Simulation summary

- monoclinic HfO2 (P21/c), Sr on Hf's site, net spin 0 μB at charge 0 and 1 μB at charge -1, in a metastable form at charge 0: HISS (remark: one charge is never the lowest (negative U)) mass-weighted atomic displacement between the relaxed 0 and -1 charge states 5.21 amu^½ Å, largest atom displacement on changing charge state, 0/-1 0.59 Å
- β-silicon nitride (#176), Si on the N site next to a N monovacancy, on the N site with 3 Si neighbours at a mean 1.74 Å and the N site with 3 Si neighbours at a mean 1.74 Å, net spin 0 μB at charge 0 and 1 μB at charge -1, in a metastable form at charge 0: r2SCAN meta-GGA (remark: one charge is never the lowest (negative U)) mass-weighted atomic displacement between the relaxed 0 and -1 charge states 1.91 amu^½ Å, largest atom displacement on changing charge state, 0/-1 0.16 Å
- diamond cubic silicon, Ge interstitial, net spin 1 μB at charge +1 and 0 μB at charge 0, in a metastable form at charge +1: r2SCAN meta-GGA (remark: one charge is never the lowest (negative U)) mass-weighted atomic displacement between the relaxed +1 and 0 charge states 4.92 amu^½ Å, largest atom displacement on changing charge state, +1/0 0.65 Å
- an O vacancy near the interface of SiO2 on Si0.5Ge0.5(001) strained to Si, 2.7 Å into the amorphous SiO2 from interface 1, at a site bonded to 2 Si: HSE06 hybrid DFT (remark: one site in one model; one charge is only metastable; not converged with the cell's size; this method missed its lab check; includes rebonding) ΔQ between the relaxed geometries of charge states +2 and 0 14.3 amu^½ Å
- w-aluminum nitride, C interstitial, net spin 1 μB at charge -1 and 0 μB at charge -2, in a metastable form at charge -2: HSE06 hybrid DFT mass-weighted atomic displacement between the relaxed -1 and -2 charge states 2.13 amu^½ Å, largest atom displacement on changing charge state, -1/-2 0.27 Å
- wurtzite gallium nitride, Ag incorporated on the Ga sublattice, net spin 1 μB at charge -1 and 0 μB at charge -2, in a metastable form at charge -1: r2SCAN meta-GGA mass-weighted atomic displacement between the relaxed -1 and -2 charge states 1.42 amu^½ Å, largest atom displacement on changing charge state, -1/-2 0.14 Å
- alpha-quartz silica (#154), Pt interstitial, net spin 1 μB at charge +1 and 0 μB at charge 0: r2SCAN meta-GGA mass-weighted atomic displacement between the relaxed +1 and 0 charge states 8.69 amu^½ Å, largest atom displacement on changing charge state, +1/0 0.43 Å
- IGZO (#10), Ga monovacancy next to an O monovacancy, with its cations ordered, on the O site with 2 Ga + 2 Zn neighbours at a mean 2.03 Å, net spin 1 μB at charge +2 and 2 μB at charge +1, in a metastable form at charge +1: DD-r2SCAN (remark: one charge is never the lowest (negative U)) mass-weighted atomic displacement between the relaxed +2 and +1 charge states 4.98 amu^½ Å, largest atom displacement on changing charge state, +2/+1 0.39 Å
- N vacancy close to the Si$_{3}$N$_{4}$/Al$_{0.25}$Ga$_{0.75}$N interface for the two polar orientations of Al$_{0.25}$Ga$_{0.75}$N, 3.7 Å into the amorphous Si3N4 from interface 2, the N face, (000-1), of Al0.25Ga0.75N against Si3N4, at a site bonded to 3 Si: HSE06 hybrid DFT (remark: one site in one model; includes a wider rearrangement of the stack; the carrier is trapped on other atoms nearby; the defect moves or rebonds away from this site; not converged with the cell's size; this method missed its lab check; includes rebonding) ΔQ between the relaxed geometries of charge states +3 and 0 22.1 amu^½ Å
- 4H-silicon carbide, Ag incorporated on the Si sublattice, on the hexagonal site of Si, net spin 1 μB at charge -2 and 0 μB at charge -3, in a metastable form at charge -3: DD-r2SCAN mass-weighted atomic displacement between the relaxed -2 and -3 charge states 0.61 amu^½ Å, largest atom displacement on changing charge state, -2/-3 0.04 Å
- wurtzite zinc oxide (#186), Zn monovacancy, net spin 2 μB at charge 0 and 1 μB at charge -1: r2SCAN meta-GGA mass-weighted atomic displacement between the relaxed 0 and -1 charge states 0.69 amu^½ Å, largest atom displacement on changing charge state, 0/-1 0.06 Å
- zinc-blende SiGe (#216), Y incorporated on the Si sublattice, an ordered alloy, net spin 0 μB at charge +1 and 1 μB at charge 0: DD-r2SCAN mass-weighted atomic displacement between the relaxed +1 and 0 charge states 9.43 amu^½ Å, largest atom displacement on changing charge state, +1/0 0.69 Å
- monoclinic ZrO2 (P21/c), Te on O's site, on the O site with 3 Zr neighbours at a mean 2.09 Å, net spin 1 μB at charge +3 and 0 μB at charge +2, in a metastable form at charge +3: DD-r2SCAN (remark: it has rearranged away from the named sites; one charge is never the lowest (negative U)) mass-weighted atomic displacement between the relaxed +3 and +2 charge states 2.22 amu^½ Å, largest atom displacement on changing charge state, +3/+2 0.21 Å
- N vacancy close to the Si$_{3}$N$_{4}$/GaN interface for the two polar orientations of GaN, 5.5 Å into the amorphous Si3N4 from interface 1, the Ga face, (0001), of GaN against Si3N4, at a site bonded to 3 Si: HSE06 hybrid DFT (remark: one site in one model; includes a wider rearrangement of the stack; the defect moves or rebonds away from this site; not converged with the cell's size; this method missed its lab check; includes rebonding) ΔQ between the relaxed geometries of charge states +1 and -1 19.2 amu^½ Å
- corundum (alumina), C interstitial, net spin 1 μB at charge +1 and 0 μB at charge 0, in a metastable form at charge +1: HISS (remark: one charge is never the lowest (negative U)) mass-weighted atomic displacement between the relaxed +1 and 0 charge states 1.34 amu^½ Å, largest atom displacement on changing charge state, +1/0 0.10 Å